{"compound": "NaReH2Cl8", "space_group": "P-1", "method": "HSE06 hybrid DFT", "calculated direct gap Eg^dir [eV]": 0.92}
{"compound": "Cs2TlGaCl6", "space_group": "Fm-3m", "method": "HSE06 hybrid DFT", "calculated direct gap Eg^dir [eV]": 3.97, "calculated band gap with SOC [eV]": 3.14, "calculated smallest direct gap including spin–orbit coupling (SOC) [eV]": 3.88}
{"compound": "FeC4PH12Br4", "space_group": "F-43m", "method": "r²SCAN+rVV10", "calculated direct gap Eg^dir [eV]": 1.98}
{"compound": "LaIrSe3", "space_group": "Pnma", "method": "HSE06 hybrid DFT", "calculated direct gap Eg^dir [eV]": 1.02, "calculated band gap with SOC [eV]": 0.97, "calculated smallest direct gap including spin–orbit coupling (SOC) [eV]": 0.97}
{"compound": "LiPdF6", "space_group": "R-3", "method": "HSE06 hybrid DFT", "calculated direct gap Eg^dir [eV]": 1.31}
{"compound": "CaSn3Cl8", "space_group": "R-3m", "method": "HSE06 hybrid DFT", "calculated direct gap Eg^dir [eV]": 3.80, "calculated band gap with SOC [eV]": 3.33, "calculated smallest direct gap including spin–orbit coupling (SOC) [eV]": 3.75}
{"compound": "Ag2MgNiF6", "space_group": "Fm-3m", "method": "HSE06 hybrid DFT", "calculated direct gap Eg^dir [eV]": 3.77}
{"compound": "HgIF", "space_group": "P21/m", "method": "HSE06 hybrid DFT", "calculated direct gap Eg^dir [eV]": 1.93, "calculated band gap with SOC [eV]": 1.52, "calculated smallest direct gap including spin–orbit coupling (SOC) [eV]": 1.65}
{"compound": "K3B6O10Br", "space_group": "R3m", "method": "HSE06 hybrid DFT", "calculated direct gap Eg^dir [eV]": 6.65, "calculated band gap with SOC [eV]": 6.52, "calculated smallest direct gap including spin–orbit coupling (SOC) [eV]": 6.52}
{"compound": "SmHoBr3", "space_group": "C2/m", "method": "HSE06 hybrid DFT", "remark": "4f levels left out", "calculated direct gap Eg^dir [eV]": 1.24}
{"compound": "C10H13ClN4O3", "space_group": "P-1", "method": "HSE06 hybrid DFT", "calculated direct gap Eg^dir [eV]": 4.91, "calculated band gap with SOC [eV]": 4.91}
{"compound": "Tl2CeP2S7", "space_group": "P21/c", "method": "HSE06 hybrid DFT", "calculated direct gap Eg^dir [eV]": 3.13}
{"compound": "KNa3Cl4", "space_group": "Cmmm", "method": "HSE06 hybrid DFT", "calculated direct gap Eg^dir [eV]": 6.44, "calculated band gap with SOC [eV]": 6.40}
{"compound": "BaAg(SeO3)2", "space_group": "C2/c", "method": "HSE06 hybrid DFT", "calculated direct gap Eg^dir [eV]": 1.49}
{"compound": "KSbO3 (potassium metaantimonate)", "space_group": "Fd-3m", "method": "HSE06 hybrid DFT", "calculated direct gap Eg^dir [eV]": 3.42, "calculated band gap with SOC [eV]": 3.15, "calculated smallest direct gap including spin–orbit coupling (SOC) [eV]": 3.41}
{"compound": "PtI3 (platinum triiodide)", "space_group": "C2/c", "method": "r²SCAN+rVV10", "calculated direct gap Eg^dir [eV]": 0.46, "calculated band gap with SOC [eV]": 0.41}
{"compound": "Co2Mn3Sn(PO4)6", "space_group": "P1", "method": "HSE06 hybrid DFT", "calculated direct gap Eg^dir [eV]": 2.75, "calculated band gap with SOC [eV]": 1.95}
{"compound": "Eu2PtH4", "space_group": "I4/mmm", "method": "HSE06 hybrid DFT", "calculated direct gap Eg^dir [eV]": 0.71}
{"compound": "KNaWCl6", "space_group": "P-31c", "method": "HSE06 hybrid DFT", "calculated direct gap Eg^dir [eV]": 1.42}
{"compound": "Na2Pd(SeO4)2", "space_group": "P-1", "method": "HSE06 hybrid DFT", "calculated direct gap Eg^dir [eV]": 3.78, "calculated band gap with SOC [eV]": 3.74}
{"compound": "Sr2La2MgMnO8", "space_group": "C2/m", "method": "HSE06 hybrid DFT", "calculated direct gap Eg^dir [eV]": 2.45}
{"compound": "NaCmCl4", "space_group": "P-1", "method": "HSE06 hybrid DFT", "calculated direct gap Eg^dir [eV]": 5.90, "calculated band gap with SOC [eV]": 5.44}
{"compound": "HfTiPd2Sn2", "space_group": "Pm", "method": "HSE06 hybrid DFT", "calculated direct gap Eg^dir [eV]": 0.67, "calculated band gap with SOC [eV]": 0.64, "calculated smallest direct gap including spin–orbit coupling (SOC) [eV]": 0.66}
{"compound": "Sr2P4O12·6H2O", "space_group": "P-1", "method": "HSE06 hybrid DFT", "calculated direct gap Eg^dir [eV]": 7.46, "calculated band gap with SOC [eV]": 7.39}